Relaxed structures from a DFT study of an adatom of In on free-standing monolayer 1T-ZrSe2

They can include metastable forms and reference structures, such as a clean host or a free molecule. Learned potentials proposed many of the starting structures, and made any amorphous part.

A slab (InSe72Zr36, net moment 1 μB), relaxed in HSE06:
109
Lattice="22.7534 0 0 -11.3767 19.705 0 0 0 19" pbc="T T F"
Se 1.905 1.104 6.916
Se 5.692 1.107 6.941
Se 9.478 1.104 6.938
Se 13.264 1.105 6.933
Se 17.056 1.103 6.908
Se 20.851 1.094 6.915
Se 0.011 4.384 6.919
Se 3.812 4.392 6.934
Se 11.371 4.386 6.947
Se 15.145 4.391 6.93
Se 18.947 4.38 6.904
Se -1.897 7.661 6.924
Se 1.908 7.663 6.943
Se 13.263 7.661 6.948
Se 17.051 7.662 6.934
Se -3.796 10.946 6.927
Se 0.002 10.945 6.927
Se 3.799 10.942 6.946
Se 15.159 10.943 6.932
Se -5.693 14.229 6.927
Se -1.898 14.231 6.928
Se 1.898 14.228 6.929
Se 5.692 14.218 6.939
Se 9.478 14.205 6.933
Se 13.263 14.221 6.938
Se -7.588 17.516 6.927
Se -3.795 17.519 6.925
Se -0.002 17.518 6.927
Se 3.792 17.515 6.917
Se 7.585 17.503 6.916
Se 11.37 17.502 6.909
Se 7.584 4.388 6.959
Se 5.694 7.662 6.96
Se 9.476 7.663 6.967
Se 7.586 10.94 6.954
Se 11.368 10.941 6.954
Zr -1.899 3.313 8.431
Zr -11.356 19.69 8.429
Zr 7.559 19.691 8.434
Zr 15.154 0 8.48
Zr 1.951 3.315 8.46
Zr 5.712 3.282 8.525
Zr 9.483 3.286 8.514
Zr 13.254 3.284 8.514
Zr 17.014 3.315 8.454
Zr -3.801 6.582 8.484
Zr 0.003 6.583 8.487
Zr 3.802 6.588 8.527
Zr 7.59 6.571 8.534
Zr 11.375 6.572 8.527
Zr 15.159 6.587 8.514
Zr 9.484 9.848 8.532
Zr -5.69 9.858 8.492
Zr -1.9 9.856 8.488
Zr 1.893 9.86 8.498
Zr 5.691 9.852 8.52
Zr 13.273 9.851 8.512
Zr -7.58 13.133 8.494
Zr -3.793 13.137 8.49
Zr -0.004 13.138 8.491
Zr 3.785 13.136 8.496
Zr 7.574 13.118 8.522
Zr 11.39 13.117 8.52
Zr -9.472 16.408 8.488
Zr -5.686 16.416 8.489
Zr -1.897 16.418 8.489
Zr 1.894 16.421 8.485
Zr 5.68 16.409 8.483
Zr 9.482 16.358 8.458
Zr -7.571 19.701 8.488
Zr -3.788 19.7 8.496
Zr -0.005 19.701 8.491
Se 0.001 2.19 10.043
Se 18.957 2.192 10.038
Se -1.896 5.458 10.036
Se -9.494 18.619 10.037
Se 5.701 18.618 10.035
Se 9.48 18.608 10.04
Se 3.782 2.189 10.055
Se 7.587 2.179 10.082
Se 11.379 2.179 10.071
Se 15.181 2.19 10.054
Se 1.889 5.464 10.058
Se 5.687 5.471 10.085
Se 9.484 5.467 10.09
Se 13.279 5.471 10.076
Se 17.069 5.465 10.052
Se -3.79 8.753 10.058
Se -0.005 8.754 10.056
Se 3.784 8.764 10.084
Se 7.582 8.76 10.091
Se 11.385 8.76 10.093
Se 15.179 8.762 10.072
Se -5.683 12.043 10.056
Se -1.897 12.041 10.054
Se 1.893 12.045 10.06
Se 5.68 12.048 10.079
Se 9.483 12.046 10.082
Se 13.283 12.046 10.077
Se -7.586 15.331 10.061
Se -3.793 15.326 10.052
Se 0.002 15.328 10.055
Se 3.794 15.332 10.053
Se 7.591 15.338 10.059
Se 11.372 15.334 10.054
Se -5.694 18.609 10.057
Se -1.894 18.606 10.056
Se 1.902 18.611 10.052
In 20.868 1.095 12.096

A slab (InSe72Zr36, net moment 1 μB), relaxed in HSE06:
109
Lattice="22.7534 0 0 -11.3767 19.705 0 0 0 19" pbc="T T F"
Se 1.932 1.117 6.872
Se 5.712 1.118 6.935
Se 17.043 1.118 6.934
Se 20.823 1.117 6.868
Se 0.002 4.381 6.926
Se 3.822 4.393 6.93
Se 18.933 4.393 6.927
Se -1.904 7.665 6.939
Se 1.906 7.664 6.939
Se -3.799 10.945 6.95
Se 0.001 10.948 6.938
Se -5.692 14.226 6.944
Se -1.896 14.235 6.941
Se 1.898 14.235 6.942
Se 5.693 14.227 6.943
Se 9.487 14.199 6.941
Se 13.267 14.199 6.941
Se -7.586 17.522 6.933
Se -3.788 17.527 6.938
Se 0.001 17.527 6.949
Se 3.79 17.526 6.937
Se 7.587 17.522 6.931
Se 11.377 17.481 6.865
Se 9.485 1.109 6.961
Se 13.268 1.109 6.959
Se 7.596 4.39 6.974
Se 11.376 4.387 6.976
Se 15.157 4.39 6.971
Se 5.702 7.663 6.964
Se 9.485 7.662 6.984
Se 13.268 7.662 6.983
Se 17.052 7.663 6.962
Se 3.8 10.945 6.951
Se 7.593 10.939 6.964
Se 11.377 10.935 6.979
Se 15.161 10.939 6.963
Zr 0 0 8.303
Zr 3.835 0.022 8.459
Zr 7.602 0.002 8.52
Zr 11.377 0.003 8.521
Zr 15.152 0.002 8.516
Zr 18.92 0.021 8.457
Zr 1.933 3.308 8.454
Zr 5.711 3.295 8.53
Zr 9.487 3.284 8.543
Zr 13.266 3.284 8.541
Zr 17.042 3.295 8.526
Zr 20.821 3.308 8.451
Zr -3.798 6.578 8.513
Zr 0 6.572 8.484
Zr 3.799 6.578 8.516
Zr 7.59 6.567 8.544
Zr 15.163 6.567 8.542
Zr -5.687 9.849 8.521
Zr 5.687 9.849 8.522
Zr 9.48 9.841 8.548
Zr 13.274 9.841 8.547
Zr -1.894 9.854 8.501
Zr 1.895 9.854 8.501
Zr -7.57 13.123 8.52
Zr -3.786 13.138 8.503
Zr 0 13.14 8.503
Zr 3.786 13.138 8.504
Zr 7.571 13.123 8.519
Zr 11.376 13.108 8.537
Zr -5.678 16.421 8.492
Zr -1.893 16.424 8.504
Zr 1.894 16.424 8.504
Zr 5.679 16.421 8.493
Zr 9.476 16.376 8.452
Zr 13.279 16.375 8.452
Zr 11.377 6.562 8.555
Se 0 2.155 10.005
Se 18.978 2.179 10.047
Se 11.377 15.346 10.048
Se -9.51 18.626 10.004
Se 9.508 18.625 10.002
Se 3.775 2.179 10.05
Se 7.58 2.181 10.1
Se 11.377 2.177 10.1
Se 15.175 2.18 10.097
Se -1.89 5.453 10.05
Se 1.889 5.454 10.052
Se 5.679 5.471 10.095
Se 9.477 5.469 10.112
Se 13.278 5.468 10.112
Se 17.074 5.47 10.091
Se 0 8.747 10.059
Se -3.784 8.756 10.08
Se 3.784 8.756 10.082
Se 7.575 8.76 10.102
Se 11.377 8.758 10.116
Se 15.179 8.76 10.1
Se -5.682 12.047 10.08
Se -1.895 12.041 10.066
Se 1.896 12.041 10.067
Se 5.682 12.047 10.08
Se 9.475 12.049 10.096
Se 13.278 12.049 10.095
Se -7.599 15.341 10.056
Se -3.798 15.329 10.063
Se 0 15.325 10.07
Se 3.799 15.329 10.063
Se 7.6 15.342 10.056
Se -5.706 18.612 10.055
Se -1.897 18.602 10.083
Se 1.899 18.603 10.081
Se 5.708 18.614 10.055
In 0.003 0.001 12.135

A slab (InSe72Zr36, charge -1), relaxed in r2SCAN+rVV10:
109
Lattice="22.7573 0 0 -11.3786 19.7084 0 0 0 19" pbc="T T F"
Se 1.938 1.121 6.916
Se 20.828 1.12 6.912
Se 11.383 17.475 6.918
Se 5.724 1.121 6.996
Se 9.493 1.109 7.033
Se 13.272 1.109 7.032
Se 17.042 1.12 6.993
Se 0.006 4.385 6.984
Se 3.831 4.397 6.996
Se 7.605 4.391 7.046
Se 15.161 4.391 7.045
Se 18.934 4.399 6.993
Se -1.901 7.668 7.007
Se 1.91 7.668 7.007
Se 5.709 7.666 7.034
Se 17.057 7.667 7.034
Se -3.796 10.946 7.025
Se 3.805 10.946 7.024
Se 7.598 10.938 7.036
Se 15.167 10.938 7.037
Se 0.004 10.951 7.013
Se -5.687 14.224 7.011
Se -1.892 14.236 7.013
Se 1.902 14.237 7.013
Se 5.697 14.225 7.01
Se 9.493 14.195 7.001
Se 13.274 14.194 7.001
Se -7.579 17.519 6.988
Se -3.781 17.529 7.008
Se 0.004 17.529 7.023
Se 3.791 17.528 7.008
Se 7.588 17.517 6.988
Se 11.383 4.388 7.054
Se 9.492 7.663 7.056
Se 13.274 7.663 7.057
Se 11.383 10.934 7.051
Zr -11.374 19.702 8.339
Zr 3.84 0.022 8.513
Zr 18.928 0.021 8.508
Zr 1.936 3.31 8.514
Zr 20.828 3.309 8.509
Zr 9.482 16.372 8.514
Zr 13.288 16.371 8.512
Zr 7.607 0 8.593
Zr 11.383 0.001 8.601
Zr 15.161 -0.001 8.59
Zr 5.713 3.295 8.601
Zr 9.492 3.285 8.621
Zr 13.273 3.286 8.62
Zr 17.051 3.295 8.6
Zr -3.795 6.58 8.589
Zr 0.004 6.575 8.559
Zr 3.803 6.581 8.588
Zr 7.596 6.569 8.623
Zr 11.384 6.566 8.637
Zr 15.17 6.57 8.623
Zr 9.486 9.844 8.625
Zr 13.28 9.844 8.627
Zr -5.683 9.851 8.603
Zr -1.891 9.856 8.58
Zr 1.9 9.857 8.58
Zr 5.693 9.851 8.602
Zr -7.569 13.123 8.594
Zr -3.784 13.14 8.582
Zr 0.004 13.139 8.583
Zr 3.792 13.141 8.581
Zr 7.576 13.124 8.594
Zr 11.382 13.11 8.61
Zr -5.676 16.422 8.559
Zr -1.889 16.423 8.583
Zr 1.899 16.424 8.582
Zr 5.687 16.424 8.562
Se 0.003 2.154 10.06
Se 3.775 2.174 10.117
Se 18.991 2.174 10.113
Se -1.885 5.446 10.124
Se 1.894 5.447 10.126
Se 0.004 8.744 10.141
Se -7.599 15.347 10.127
Se -3.799 15.333 10.143
Se 3.806 15.333 10.143
Se 7.608 15.346 10.128
Se 11.384 15.354 10.118
Se -9.508 18.628 10.061
Se -5.711 18.616 10.127
Se 5.72 18.618 10.126
Se 9.516 18.63 10.061
Se 7.582 2.179 10.176
Se 11.384 2.177 10.184
Se 15.186 2.179 10.174
Se 5.681 5.468 10.175
Se 9.481 5.468 10.198
Se 13.285 5.467 10.198
Se 17.085 5.467 10.174
Se -3.779 8.755 10.163
Se 3.788 8.755 10.162
Se 7.58 8.761 10.185
Se 11.383 8.761 10.2
Se 15.186 8.761 10.186
Se -1.891 12.041 10.152
Se 1.901 12.041 10.152
Se 5.689 12.05 10.164
Se -5.68 12.051 10.166
Se 9.483 12.052 10.178
Se 13.285 12.053 10.179
Se 0.005 15.327 10.153
Se -1.897 18.604 10.165
Se 1.906 18.605 10.164
In -11.37 19.705 12.088

A slab (InSe72Zr36, charge -1), relaxed in r2SCAN+rVV10:
109
Lattice="22.7573 0 0 -11.3786 19.7084 0 0 0 19" pbc="T T F"
Se 1.911 1.107 6.959
Se 5.699 1.108 7.002
Se 9.482 1.105 7.003
Se 13.265 1.109 6.998
Se 17.052 1.107 6.955
Se 20.859 1.1 6.96
Se 0.012 4.39 6.962
Se 3.819 4.397 6.988
Se 7.59 4.39 7.017
Se 11.374 4.39 7.014
Se 15.143 4.397 6.986
Se 18.95 4.389 6.958
Se -1.897 7.671 6.981
Se 1.91 7.672 7.001
Se 5.698 7.666 7.016
Se 9.481 7.667 7.032
Se 13.266 7.666 7.013
Se 17.052 7.671 6.998
Se 3.799 10.948 7.006
Se 7.589 10.944 7.015
Se 11.373 10.943 7.014
Se 15.165 10.947 7.002
Se -3.796 10.953 6.995
Se 0.002 10.952 6.995
Se -5.69 14.234 6.994
Se -1.897 14.237 7.001
Se 1.897 14.233 6.994
Se 5.692 14.221 6.999
Se 9.481 14.204 6.982
Se 13.272 14.221 6.998
Se -7.583 17.521 6.984
Se -3.792 17.524 6.996
Se -0.003 17.523 6.995
Se 3.788 17.519 6.98
Se 7.583 17.505 6.957
Se 11.378 17.505 6.956
Zr 3.803 0.003 8.55
Zr 15.16 -0.001 8.543
Zr -1.9 3.321 8.481
Zr 1.95 3.32 8.511
Zr 17.013 3.321 8.51
Zr -3.799 6.588 8.543
Zr 0.006 6.584 8.546
Zr -9.472 16.418 8.543
Zr 5.685 16.414 8.543
Zr 9.486 16.362 8.505
Zr -11.358 19.699 8.476
Zr 7.559 19.697 8.474
Zr 11.374 -0.001 8.563
Zr 5.712 3.285 8.585
Zr 9.483 3.289 8.584
Zr 13.254 3.286 8.584
Zr 3.803 6.591 8.585
Zr 7.589 6.575 8.601
Zr 11.374 6.575 8.598
Zr 15.161 6.591 8.584
Zr -5.688 9.864 8.565
Zr -1.896 9.861 8.561
Zr 1.894 9.863 8.568
Zr 5.689 9.857 8.586
Zr 9.482 9.852 8.598
Zr 13.274 9.856 8.584
Zr -7.58 13.14 8.564
Zr -3.792 13.142 8.566
Zr -0.003 13.143 8.566
Zr 3.786 13.141 8.566
Zr 7.575 13.122 8.584
Zr 11.391 13.123 8.582
Zr -5.687 16.425 8.562
Zr -1.897 16.425 8.567
Zr 1.894 16.426 8.559
Zr -3.79 19.706 8.568
Se 0.003 2.194 10.097
Se 3.777 2.195 10.122
Se 11.381 2.183 10.149
Se 15.187 2.193 10.118
Se 18.959 2.195 10.095
Se -1.896 5.457 10.098
Se 1.889 5.464 10.122
Se 13.281 5.475 10.149
Se 17.076 5.466 10.12
Se -3.789 8.751 10.13
Se -0.002 8.751 10.13
Se 15.181 8.766 10.15
Se -5.686 12.048 10.133
Se -1.896 12.044 10.136
Se 1.894 12.049 10.134
Se 9.483 12.054 10.149
Se -7.594 15.34 10.13
Se -3.795 15.333 10.135
Se 0.002 15.333 10.134
Se 3.801 15.34 10.128
Se 7.595 15.346 10.117
Se 11.371 15.345 10.116
Se -9.503 18.626 10.097
Se -5.7 18.619 10.133
Se -1.895 18.614 10.134
Se 1.908 18.619 10.128
Se 5.71 18.627 10.094
Se 9.482 18.611 10.093
Se 7.583 2.185 10.153
Se 5.683 5.474 10.152
Se 9.482 5.472 10.166
Se 3.783 8.764 10.153
Se 7.581 8.765 10.165
Se 11.383 8.766 10.164
Se 5.683 12.054 10.152
Se 13.282 12.055 10.151
In 20.859 1.092 12.045

A slab (InSe72Zr36, charge -2, net moment 1 μB), relaxed in r2SCAN+rVV10:
109
Lattice="22.7573 0 0 -11.3786 19.7084 0 0 0 19" pbc="T T F"
Se 1.935 1.112 6.933
Se 20.83 1.103 6.926
Se 11.376 17.473 6.935
Se 5.725 1.117 7.011
Se 17.043 1.102 7.008
Se 0.01 4.375 6.989
Se 3.836 4.391 7.015
Se 15.161 4.376 7.037
Se 18.939 4.382 6.986
Se -1.893 7.659 7
Se 1.919 7.663 7.023
Se 13.268 7.655 7.049
Se 17.058 7.656 7.013
Se -3.791 10.942 7.005
Se 0.015 10.947 7.02
Se 3.812 10.946 7.05
Se 15.162 10.936 7.019
Se -5.688 14.225 7.001
Se -1.882 14.233 7.017
Se 1.912 14.234 7.04
Se 5.7 14.223 7.046
Se 9.485 14.195 7.023
Se 13.267 14.196 6.998
Se -7.581 17.516 6.989
Se -3.776 17.526 7.016
Se 0.013 17.525 7.041
Se 3.797 17.519 7.039
Se 7.588 17.508 7.011
Se 9.496 1.105 7.052
Se 13.275 1.098 7.051
Se 7.605 4.386 7.065
Se 11.382 4.38 7.066
Se 5.711 7.664 7.06
Se 9.489 7.66 7.073
Se 7.596 10.937 7.065
Se 11.374 10.932 7.052
Zr -11.368 19.704 8.373
Zr 3.841 0.018 8.528
Zr 18.934 0.017 8.532
Zr 1.941 3.306 8.532
Zr 20.83 3.299 8.515
Zr 9.487 16.377 8.545
Zr 13.282 16.376 8.525
Zr 11.386 -0.002 8.623
Zr 5.711 3.293 8.627
Zr 9.492 3.284 8.64
Zr 13.277 3.283 8.63
Zr 17.057 3.291 8.598
Zr -3.792 6.574 8.574
Zr 0.003 6.565 8.567
Zr 3.804 6.58 8.611
Zr 7.598 6.568 8.645
Zr 11.387 6.565 8.643
Zr 15.174 6.569 8.606
Zr -5.685 9.849 8.58
Zr -1.891 9.85 8.573
Zr 5.698 9.85 8.636
Zr 9.49 9.846 8.644
Zr 13.281 9.847 8.614
Zr 1.901 9.851 8.598
Zr -7.574 13.126 8.583
Zr -3.787 13.134 8.573
Zr 0.005 13.136 8.596
Zr 3.798 13.135 8.617
Zr 7.584 13.127 8.626
Zr 11.384 13.118 8.618
Zr -5.682 16.418 8.562
Zr -1.89 16.42 8.592
Zr 1.904 16.421 8.612
Zr 5.694 16.422 8.602
Zr -3.774 19.705 8.607
Zr 3.789 19.706 8.615
Se 0.002 2.158 10.083
Se 3.773 2.17 10.142
Se 18.992 2.182 10.128
Se -1.893 5.45 10.125
Se 1.887 5.447 10.145
Se -3.784 8.753 10.147
Se -1.899 12.035 10.15
Se -7.594 15.338 10.13
Se -3.801 15.324 10.147
Se 11.392 15.35 10.144
Se -9.499 18.622 10.085
Se -5.709 18.609 10.139
Se 9.515 18.63 10.094
Se 7.586 2.174 10.196
Se 11.39 2.179 10.204
Se 15.193 2.186 10.188
Se 5.682 5.468 10.2
Se 9.491 5.47 10.216
Se 13.297 5.473 10.199
Se 17.089 5.472 10.164
Se -0.006 8.743 10.151
Se 3.783 8.752 10.189
Se 7.588 8.76 10.215
Se 11.397 8.763 10.206
Se 15.193 8.761 10.172
Se -5.68 12.043 10.15
Se 1.894 12.038 10.175
Se 5.692 12.049 10.2
Se 13.295 12.049 10.175
Se 9.495 12.052 10.202
Se -0.001 15.322 10.171
Se 3.806 15.333 10.183
Se 7.614 15.346 10.167
Se -1.899 18.599 10.181
Se 1.907 18.607 10.19
Se 5.722 18.626 10.158
In 0.011 0.001 12.074

A slab (InSe72Zr36, charge -2, net moment 1 μB), relaxed in r2SCAN+rVV10:
109
Lattice="22.7573 0 0 -11.3786 19.7084 0 0 0 19" pbc="T T F"
Se 1.908 1.107 6.977
Se 5.698 1.105 7.01
Se 9.481 1.103 7.018
Se 13.265 1.107 7.007
Se 17.054 1.108 6.974
Se 20.859 1.1 6.972
Se 0.014 4.39 6.975
Se 3.817 4.397 6.998
Se 7.589 4.389 7.022
Se 11.374 4.389 7.021
Se 15.146 4.398 6.996
Se 18.949 4.39 6.974
Se -1.895 7.674 6.999
Se 1.908 7.673 7.009
Se 5.695 7.668 7.023
Se 9.48 7.668 7.03
Se 13.267 7.668 7.022
Se 17.055 7.671 7.008
Se 3.796 10.95 7.019
Se 7.588 10.946 7.023
Se 11.374 10.946 7.022
Se 15.167 10.949 7.016
Se -3.794 10.955 7.015
Se 0.001 10.954 7.015
Se -5.689 14.236 7.016
Se -1.897 14.237 7.018
Se 1.895 14.234 7.015
Se 5.69 14.224 7.009
Se 9.482 14.207 6.996
Se 13.273 14.225 7.009
Se -7.583 17.521 7.002
Se -3.793 17.522 7.016
Se -0.003 17.521 7.014
Se 3.787 17.518 6.999
Se 7.585 17.506 6.975
Se 11.378 17.507 6.975
Zr -1.9 3.321 8.497
Zr 1.95 3.319 8.526
Zr 17.01 3.321 8.528
Zr 9.484 16.362 8.523
Zr -11.361 19.701 8.499
Zr 7.557 19.698 8.496
Zr 3.799 0.005 8.567
Zr 7.586 -0.001 8.585
Zr 11.375 0 8.581
Zr 15.16 0 8.562
Zr 5.709 3.286 8.595
Zr 9.482 3.29 8.593
Zr 13.254 3.286 8.596
Zr -3.796 6.585 8.561
Zr 0.008 6.581 8.564
Zr 3.802 6.59 8.597
Zr 7.586 6.574 8.605
Zr 11.374 6.575 8.602
Zr 15.162 6.59 8.596
Zr -5.688 9.862 8.582
Zr -1.896 9.858 8.582
Zr 1.894 9.861 8.586
Zr 5.688 9.857 8.595
Zr 9.48 9.853 8.603
Zr 13.273 9.856 8.593
Zr -7.582 13.142 8.583
Zr -3.792 13.143 8.589
Zr -0.001 13.142 8.589
Zr 3.787 13.141 8.586
Zr 7.574 13.124 8.597
Zr 11.39 13.124 8.594
Zr -9.478 16.421 8.564
Zr -5.69 16.427 8.583
Zr -1.897 16.426 8.59
Zr 1.895 16.426 8.583
Zr 5.686 16.415 8.564
Se 0.004 2.198 10.118
Se 3.777 2.197 10.139
Se 15.184 2.194 10.136
Se 18.954 2.198 10.117
Se -1.898 5.456 10.123
Se 1.891 5.464 10.139
Se 17.072 5.466 10.136
Se -3.791 8.751 10.15
Se 7.595 15.343 10.137
Se 11.368 15.342 10.136
Se -9.504 18.628 10.124
Se 1.907 18.619 10.148
Se 5.708 18.628 10.122
Se 9.479 18.608 10.117
Se 7.584 2.187 10.165
Se 11.379 2.186 10.164
Se 5.684 5.475 10.168
Se 9.481 5.473 10.171
Se 13.276 5.476 10.165
Se -0.004 8.751 10.151
Se 3.786 8.764 10.167
Se 7.581 8.764 10.173
Se 11.382 8.765 10.172
Se 15.177 8.764 10.164
Se -5.689 12.046 10.158
Se -1.898 12.043 10.158
Se 1.894 12.047 10.161
Se 5.684 12.05 10.167
Se 9.482 12.051 10.166
Se 13.279 12.051 10.164
Se -7.596 15.339 10.151
Se -3.798 15.334 10.158
Se 0.002 15.334 10.158
Se 3.8 15.339 10.15
Se -5.701 18.62 10.151
Se -1.896 18.617 10.159
In 20.855 1.097 12.028

A slab (InSe72Zr36, charge +1), relaxed in rev-vdW-DF2:
109
Lattice="22.6628 0 0 -11.3314 19.6266 0 0 0 19" pbc="T T F"
Se 1.898 1.099 6.863
Se 5.672 1.108 6.887
Se 9.444 1.108 6.891
Se 13.215 1.107 6.888
Se 16.989 1.1 6.864
Se 20.775 1.089 6.862
Se 0.014 4.364 6.861
Se 3.804 4.376 6.893
Se 7.559 4.373 6.923
Se 11.328 4.372 6.923
Se 15.083 4.376 6.895
Se 18.872 4.363 6.862
Se -1.888 7.627 6.864
Se 1.908 7.628 6.885
Se 5.678 7.631 6.923
Se 9.443 7.632 6.941
Se 13.208 7.63 6.922
Se 16.979 7.628 6.885
Se -3.783 10.898 6.86
Se 0.007 10.898 6.86
Se 3.794 10.895 6.89
Se 7.563 10.894 6.924
Se 11.324 10.894 6.923
Se 15.094 10.895 6.889
Se 9.443 14.144 6.896
Se -5.673 14.172 6.862
Se -1.888 14.175 6.852
Se 1.898 14.172 6.861
Se 5.679 14.161 6.888
Se 13.208 14.161 6.887
Se -7.558 17.448 6.867
Se 3.783 17.448 6.868
Se 7.559 17.432 6.865
Se 11.327 17.431 6.864
Se -3.779 17.453 6.862
Se 0.002 17.454 6.862
Zr -1.888 3.299 8.396
Zr 1.94 3.3 8.425
Zr 16.947 3.3 8.427
Zr -3.782 6.559 8.449
Zr 0.006 6.559 8.449
Zr -1.888 9.819 8.437
Zr -3.773 13.085 8.435
Zr -0.001 13.085 8.434
Zr 9.445 16.295 8.429
Zr -5.659 16.352 8.441
Zr -1.887 16.352 8.436
Zr 1.885 16.352 8.439
Zr -11.309 19.612 8.397
Zr 7.53 19.612 8.398
Zr 5.688 3.269 8.503
Zr 9.443 3.272 8.5
Zr 13.198 3.27 8.504
Zr 7.558 6.544 8.526
Zr 11.327 6.545 8.525
Zr 3.787 6.561 8.503
Zr 15.099 6.562 8.502
Zr -5.663 9.821 8.454
Zr 1.888 9.82 8.454
Zr 5.668 9.812 8.5
Zr 9.443 9.809 8.526
Zr 13.219 9.812 8.499
Zr -7.546 13.082 8.455
Zr 3.771 13.082 8.456
Zr 7.542 13.065 8.505
Zr 11.345 13.065 8.504
Zr -9.429 16.341 8.452
Zr 5.655 16.342 8.454
Zr -7.538 19.622 8.451
Zr -3.772 19.621 8.456
Zr -0.006 19.621 8.456
Zr 3.759 19.623 8.452
Se 0.006 2.184 10.022
Se 3.76 2.175 10.044
Se 15.126 2.175 10.046
Se 18.881 2.184 10.024
Se -1.888 5.436 10.023
Se 1.876 5.44 10.043
Se 17.011 5.441 10.044
Se -3.769 8.722 10.033
Se -0.007 8.722 10.032
Se -5.656 11.998 10.034
Se -1.888 11.994 10.02
Se 1.88 11.998 10.034
Se -7.551 15.271 10.035
Se -3.775 15.264 10.021
Se -0.001 15.263 10.021
Se 3.774 15.271 10.036
Se 7.559 15.281 10.047
Se 11.329 15.281 10.046
Se -9.456 18.544 10.025
Se -5.669 18.53 10.035
Se -1.888 18.525 10.035
Se 1.893 18.53 10.035
Se 5.681 18.544 10.026
Se 9.444 18.53 10.024
Se 7.554 2.162 10.072
Se 11.332 2.162 10.072
Se 5.658 5.447 10.088
Se 9.444 5.442 10.1
Se 13.229 5.447 10.088
Se 3.761 8.731 10.071
Se 7.546 8.728 10.101
Se 11.341 8.728 10.1
Se 15.125 8.731 10.071
Se 5.65 12.003 10.073
Se 9.444 12.003 10.089
Se 13.236 12.003 10.072
In 20.775 1.096 12.148

A slab (InSe72Zr36, net moment 1 μB), relaxed in rev-vdW-DF2:
109
Lattice="22.6628 0 0 -11.3314 19.6266 0 0 0 19" pbc="T T F"
Se 1.901 1.097 6.894
Se 5.674 1.103 6.928
Se 9.442 1.101 6.932
Se 13.209 1.103 6.928
Se 16.983 1.097 6.895
Se 20.772 1.09 6.897
Se 0.011 4.37 6.895
Se 3.806 4.379 6.918
Se 7.558 4.37 6.948
Se 11.325 4.37 6.947
Se 15.077 4.378 6.921
Se 18.872 4.368 6.893
Se -1.89 7.634 6.911
Se 1.903 7.635 6.928
Se 5.675 7.632 6.948
Se 13.209 7.632 6.948
Se 16.98 7.634 6.928
Se -3.782 10.903 6.919
Se 0.002 10.903 6.918
Se 3.785 10.898 6.933
Se 7.558 10.895 6.947
Se 11.325 10.895 6.948
Se 15.098 10.898 6.931
Se 9.442 14.14 6.92
Se -5.669 14.172 6.919
Se -1.89 14.174 6.92
Se 1.89 14.172 6.919
Se 5.671 14.16 6.928
Se 13.213 14.16 6.928
Se -7.555 17.445 6.911
Se -3.777 17.449 6.918
Se -0.003 17.449 6.919
Se 3.775 17.445 6.91
Se 7.552 17.431 6.896
Se 11.33 17.43 6.893
Se 9.442 7.632 6.962
Zr -1.889 3.301 8.431
Zr -11.308 19.613 8.43
Zr 7.528 19.611 8.433
Zr 1.945 3.303 8.452
Zr 5.69 3.27 8.534
Zr 9.443 3.273 8.532
Zr 13.196 3.27 8.534
Zr 16.942 3.303 8.453
Zr 7.558 6.545 8.548
Zr 11.326 6.545 8.548
Zr -3.785 6.559 8.493
Zr 0.005 6.558 8.492
Zr 3.788 6.563 8.534
Zr 15.097 6.563 8.534
Zr -5.666 9.821 8.507
Zr -1.889 9.818 8.499
Zr 1.886 9.821 8.507
Zr 5.667 9.812 8.532
Zr 9.443 9.808 8.548
Zr 13.218 9.811 8.532
Zr -7.549 13.082 8.507
Zr -3.776 13.085 8.504
Zr -0.004 13.086 8.504
Zr 3.769 13.082 8.507
Zr 7.541 13.064 8.535
Zr 11.344 13.064 8.534
Zr -9.432 16.343 8.493
Zr 5.656 16.342 8.493
Zr 9.443 16.291 8.453
Zr -5.661 16.352 8.499
Zr -1.889 16.352 8.504
Zr 1.885 16.354 8.499
Zr -7.538 19.623 8.492
Zr -3.773 19.621 8.506
Zr -0.007 19.621 8.507
Zr 3.76 19.624 8.493
Se 0.01 2.186 10.056
Se 3.761 2.181 10.08
Se 7.553 2.169 10.114
Se 11.331 2.169 10.112
Se 15.123 2.181 10.082
Se 18.874 2.187 10.056
Se -1.889 5.433 10.063
Se 1.881 5.439 10.08
Se 5.66 5.449 10.116
Se 9.442 5.445 10.129
Se 13.225 5.449 10.116
Se 17.004 5.439 10.081
Se -3.774 8.716 10.089
Se -0.005 8.717 10.087
Se 3.766 8.728 10.114
Se 7.548 8.726 10.128
Se 11.336 8.726 10.13
Se 15.119 8.728 10.112
Se -5.662 11.996 10.092
Se -1.889 11.992 10.089
Se 1.885 11.996 10.092
Se 5.655 12 10.113
Se 9.443 12 10.116
Se 13.229 12.001 10.113
Se -7.558 15.271 10.089
Se -3.779 15.266 10.088
Se 0.001 15.266 10.09
Se 3.78 15.271 10.088
Se 7.561 15.278 10.082
Se 11.323 15.278 10.08
Se -9.459 18.545 10.063
Se -5.674 18.536 10.088
Se -1.889 18.532 10.092
Se 1.895 18.536 10.088
Se 5.682 18.545 10.064
Se 9.443 18.524 10.056
In 20.775 1.093 12.107
